PBEsol gives HfWZr2Si4 (space group Pm) (-3% uniaxial strain along [010]) a longest Hf–X distance (X = first-shell neighbor) of 2.881 angstrom and an average Poisson strain of 1.058 %.
PBEsol gives Sn2HfGeSi2N8 (space group Cm) (+0.8% uniaxial strain along [001]) a longest Hf–X distance (X = first-shell neighbor) of 2.243 angstrom and an average Poisson strain of -0.160 %.
PBEsol predicts that orthorhombic HZO (HfZrO4) (space group Cmmm, no. 65) has a longest Hf–X distance (X = first-shell neighbor) of 2.082 angstrom.
PBE gives orthorhombic HfNbTi2O8 (space group Pmmm, no. 47) (+2% biaxial strain parallel to (100)) a longest Hf–X distance (X = first-shell neighbor) of 2.110 angstrom and a lattice strain Δd/d0 of the (100) planes of -1.355 %.